- Ag₃GeTe₄ in No. 121: DFT (r2SCAN) energy of formation -0.08 eV per atom
- cobalt diphosphide (CoP₂) in No. 58: DFT (r2SCAN) energy of formation -0.48 eV per atom
- Rb₂MgSiSe₄ in No. 70: r²SCAN+rVV10 energy of formation -1.19 eV per atom
- Cs₂PdCl₂F₃ in No. 123: DFT (r2SCAN) energy of formation -2.03 eV per atom
- sodium magnesium orthophosphate (NaMgPO₄) in No. 14: DFT (r2SCAN) energy of formation -2.68 eV per atom
- Zr₂CN in No. 166: DFT (r2SCAN) energy of formation -1.53 eV per atom
- AgSb2Se3Cl in P21/m: r²SCAN+rVV10 energy of formation -0.37 eV per atom
- KPt3P4 in P6/mmm: DFT (r2SCAN) energy of formation -0.54 eV per atom
- K₂NiH₅ in No. 123: r²SCAN+rVV10 energy of formation -0.26 eV per atom
- Ta₃GaB₄ in No. 47: DFT (r2SCAN) energy of formation -0.56 eV per atom
- CsAu2F7 in Cc: DFT (r2SCAN) energy of formation -1.61 eV per atom
- LiAgTe in No. 62: DFT (r2SCAN) energy of formation -0.62 eV per atom
- W3Pt in Pm-3n: DFT (r2SCAN) energy of formation 0.03 eV per atom
- KTaB₂O₆ in No. 26: DFT (r2SCAN) energy of formation -2.77 eV per atom
- LiSr2Mg7P2 in P4/nmm: DFT (r2SCAN) energy of formation -0.48 eV per atom
- LiCu2TaO4 in C2/c: DFT (PBEsol) energy of formation -1.83 eV per atom
- LiPt₂Zn in No. 123: DFT (PBEsol) energy of formation -0.54 eV per atom
- PdAu₂ in No. 139: DFT (r2SCAN) energy of formation -0.08 eV per atom
- Ni₄PdInP in No. 123: DFT (r2SCAN) energy of formation -0.39 eV per atom
- Ra₂SrI₆ in No. 139: r²SCAN+rVV10 energy of formation -1.98 eV per atom
- BaInSn in No. 186: hybrid DFT (HSE06) energy of formation -0.61 eV per atom
- KZr₃AsS₄ in No. 51: r²SCAN+rVV10 energy of formation -1.69 eV per atom
- Ca3RhN3 in P63/m: DFT (r2SCAN) energy of formation -0.74 eV per atom
- Li7Zn6BeN7 in R3: hybrid DFT (HSE06) energy of formation -0.35 eV per atom